Calculated properties

When ScAu4Zn2Al [R-3m, No. 166] is calculated with r²SCAN (remark: metallic, and in good metals electrons carry most of the heat), the bulk/shear modulus ratio is 4.35, the longitudinal sound velocity vL is 3.53 km s⁻¹, the transverse sound velocity is 1.48 km s⁻¹, the mean sound speed is 1.68 km s⁻¹, the ΘD is 195 K and the minimum lattice thermal conductivity is 0.55 W/m-K. When Ba5SnGe2 [I4/mcm, No. 140] is calculated with r²SCAN (remark: metallic, and in good metals electrons carry most of the heat), the bulk/shear modulus ratio is 1.57, the longitudinal sound velocity vL is 3.11 km s⁻¹, the transverse sound velocity is 1.82 km s⁻¹, the mean sound speed is 2.02 km s⁻¹, the ΘD is 176 K and the minimum lattice thermal conductivity is 0.32 W/m-K. We ran r²SCAN on Y3RhPd2 [Cmmm, No. 65] (remark: metallic, and in good metals electrons carry most of the heat) and found that its bulk/shear modulus ratio is 2.92, its longitudinal sound velocity vL is 4.40 km s⁻¹, its transverse sound velocity is 2.13 km s⁻¹, its mean sound speed is 2.40 km s⁻¹, its ΘD is 259 K and its minimum lattice thermal conductivity is 0.64 W/m-K. When Ba2Ca3Rh2 [C2/m] is calculated with r²SCAN (remark: metallic, and in good metals electrons carry most of the heat), the bulk/shear modulus ratio is 1.98, the longitudinal sound velocity vL is 2.98 km s⁻¹, the transverse sound velocity is 1.64 km s⁻¹, the mean sound speed is 1.82 km s⁻¹, the ΘD is 170 K and the minimum lattice thermal conductivity is 0.34 W/m-K. When Ba2NiIrGa6 [R-3m, No. 166] is calculated with r²SCAN (remark: metallic, and in good metals electrons carry most of the heat), the bulk/shear modulus ratio is 2.09, the longitudinal sound velocity vL is 4.19 km s⁻¹, the transverse sound velocity is 2.26 km s⁻¹, the mean sound speed is 2.52 km s⁻¹, the ΘD is 270 K and the minimum lattice thermal conductivity is 0.63 W/m-K. We ran r²SCAN on MgZnSi2O6 [C2/c, No. 15] and found that its bulk/shear modulus ratio is 1.51, its longitudinal sound velocity vL is 7.13 km s⁻¹, its transverse sound velocity is 4.22 km s⁻¹, its mean sound speed is 4.68 km s⁻¹, its ΘD is 629 K and its minimum lattice thermal conductivity is 1.8 W/m-K. We ran r²SCAN+U on La2MoO5 [P4/m, No. 83] and found that its bulk/shear modulus ratio is 2.61, its longitudinal sound velocity vL is 5.66 km s⁻¹, its transverse sound velocity is 2.85 km s⁻¹, its mean sound speed is 3.19 km s⁻¹, its ΘD is 383 K and its minimum lattice thermal conductivity is 1.0 W/m-K. When Y2Ag3ZnAl4 [P-4m2, No. 115] is calculated with r²SCAN (remark: metallic, and in good metals electrons carry most of the heat), the bulk/shear modulus ratio is 2.41, the longitudinal sound velocity vL is 4.93 km s⁻¹, the transverse sound velocity is 2.55 km s⁻¹, the mean sound speed is 2.85 km s⁻¹, the ΘD is 315 K and the minimum lattice thermal conductivity is 0.77 W/m-K. When Nd2Fe2O3Se2 [I4/mmm, No. 139] is calculated with r²SCAN, the bulk/shear modulus ratio is 1.92, the longitudinal sound velocity vL is 4.79 km s⁻¹, the transverse sound velocity is 2.65 km s⁻¹, the mean sound speed is 2.96 km s⁻¹, the ΘD is 343 K and the minimum lattice thermal conductivity is 0.86 W/m-K. We ran r²SCAN on Cu2ZrTeS2 [C2/m, No. 12] and found that its bulk/shear modulus ratio is 2.53, its longitudinal sound velocity vL is 3.24 km s⁻¹, its transverse sound velocity is 1.65 km s⁻¹, its mean sound speed is 1.85 km s⁻¹, its ΘD is 199 K and its minimum lattice thermal conductivity is 0.48 W/m-K. We ran r²SCAN on YAlTeO6 [P-31c, No. 163] and found that its bulk/shear modulus ratio is 1.92, its longitudinal sound velocity vL is 7.28 km s⁻¹, its transverse sound velocity is 4.04 km s⁻¹, its mean sound speed is 4.50 km s⁻¹, its ΘD is 587 K and its minimum lattice thermal conductivity is 1.6 W/m-K. When RuIr3O8 [Immm, No. 71] is calculated with r²SCAN (remark: metallic, and in good metals electrons carry most of the heat), the bulk/shear modulus ratio is 2.69, the longitudinal sound velocity vL is 6.41 km s⁻¹, the transverse sound velocity is 3.19 km s⁻¹, the mean sound speed is 3.58 km s⁻¹, the ΘD is 486 K and the minimum lattice thermal conductivity is 1.5 W/m-K. When Y6InSe5 [C2/m, No. 12] is calculated with r²SCAN+rVV10 (remark: metallic, and in good metals electrons carry most of the heat), the bulk/shear modulus ratio is 1.71, the longitudinal sound velocity vL is 4.83 km s⁻¹, the transverse sound velocity is 2.77 km s⁻¹, the mean sound speed is 3.07 km s⁻¹, the ΘD is 314 K and the minimum lattice thermal conductivity is 0.68 W/m-K. When Y3RuO6 [R-3] is calculated with r²SCAN, the bulk/shear modulus ratio is 2.11, the longitudinal sound velocity vL is 6.88 km s⁻¹, the transverse sound velocity is 3.71 km s⁻¹, the mean sound speed is 4.14 km s⁻¹, the ΘD is 524 K and the minimum lattice thermal conductivity is 1.4 W/m-K. When Ti5AuGa4 [P4/mmm, No. 123] is calculated with r²SCAN (remark: metallic, and in good metals electrons carry most of the heat), the bulk/shear modulus ratio is 1.74, the longitudinal sound velocity vL is 5.51 km s⁻¹, the transverse sound velocity is 3.14 km s⁻¹, the mean sound speed is 3.49 km s⁻¹, the ΘD is 415 K and the minimum lattice thermal conductivity is 1.0 W/m-K. We ran r²SCAN on SnB4O7 [Pmn2_1, No. 31] and found that its bulk/shear modulus ratio is 1.16, its longitudinal sound velocity vL is 8.41 km s⁻¹, its transverse sound velocity is 5.32 km s⁻¹, its mean sound speed is 5.86 km s⁻¹, its ΘD is 853 K and its minimum lattice thermal conductivity is 2.5 W/m-K.